DFT results

Cs2Rb2HgSb2 (space group R-3m), (0001)-plane biaxial strain: +1% by PET-MAD-S 1.6 (machine-learned potential) -> E(ε) − E(0) 0.689 meV per atom, mean in-plane normal stress in the tension-positive convention 0.203 GPa
RuIrNi2Al4 (space group Pmm2), +2.25% biaxial strain in the (001) plane by r²SCAN (remark: doubtful) -> E(ε) − E(0) 14.61 meV per atom
Nb7Ni (space group R-3m), ε_[11-20] = -0.5%, uniaxial by GFN1-xTB (tight binding) -> E(ε) − E(0) 0.088 meV per atom, uniaxial stress (+ tensile, − compressive) -0.442 GPa
Cd4Hg2SeSTe4 (space group C222), (001)-plane biaxial strain: -0.5% by Stillinger-Weber (force field) -> E(ε) − E(0) 0.341 meV per atom, mean in-plane normal stress in the tension-positive convention -0.352 GPa
MnPt7Si2 (space group I4/mmm), -3% uniaxial strain along [001] by PET-OMat-S (machine-learned potential) -> E(ε) − E(0) 8.422 meV per atom, uniaxial stress (+ tensile, − compressive) -5.843 GPa
Cd6S2Se3Te (space group Cm), (001)-plane biaxial strain: +0.8% by MACE-MPA-0 (machine-learned potential) -> E(ε) − E(0) 0.615 meV per atom, mean in-plane normal stress in the tension-positive convention 0.409 GPa
beta-HgS (space group F-43m), -3.6% uniaxial strain along [111], other dimensions held by r2SCAN-L -> E(ε) − E(0) 9.116 meV per atom, uniaxial stress (+ tensile, − compressive) -2.853 GPa
Ag3AsO4 (space group R3c), ε = +1% along [11-20], all other strain components zero by MACE-MPA-0 (machine-learned potential) -> E(ε) − E(0) 0.313 meV per atom, uniaxial stress (+ tensile, − compressive) 0.639 GPa
Zn3PrBi2 (space group P-3m1), +1.2% biaxial strain in the (0001) plane by PET-OMat-S (machine-learned potential) -> E(ε) − E(0) 1.306 meV per atom, mean in-plane normal stress in the tension-positive convention 0.684 GPa
Sn6Ge5Si (space group P3m1), (0001)-plane biaxial strain: -1.6% by r²SCAN (remark: doubtful) -> E(ε) − E(0) 5.620 meV per atom
L10 NbIr, (100)-plane biaxial strain: -1.6% by GGA-PBEsol (remark: doubtful) -> E(ε) − E(0) 14.43 meV per atom
α-SrSiO3 (space group C2/c), (010)-plane biaxial strain: -0.5% by MACE-MPA-0 (machine-learned potential) -> E(ε) − E(0) 0.341 meV per atom, mean in-plane normal stress in the tension-positive convention -0.710 GPa